Calculated properties

crystal, space group, case, method, remark, result
MgO, -, "v_Mg center, charge state -1, S = 1/2, approximately C_4v symmetry", DD-PBE0 on HSE06 geometries, "HSE06, which gave the structure, may spread the hole too far", total magnesium spin population -0.01 electrons; total oxygen spin population 1.01 electrons
α-quartz SiO2, P3_221, "(Mg_Si–N_O) defect complex, q = +1, S = 1, approximate C1 symmetry", PBEsol on HSE06 geometries, -, total magnesium spin population 0.00 electrons; total nitrogen spin population 1.28 electrons; total oxygen spin population 0.64 electrons; total silicon spin population 0.08 electrons
rutile TiO2, P42/mnm, "Mg on Ti's site, charge -1, spin 1/2, about Cs symmetry", PBEsol on HSE06 geometries, this charge is never the stable one, total magnesium spin population 0.00 electrons; total oxygen spin population 1.10 electrons; total titanium spin population -0.09 electrons
beta-Si3N4, -, "(Mg_Si–v_N) defect complex, defect charge -2, S = 1/2, N position (3 × Si, d_avg = 1.73 Å), ~Cs point symmetry", HSE06 hybrid DFT, -, total magnesium spin population 0.08 electrons; total nitrogen spin population 0.28 electrons; total silicon spin population 0.64 electrons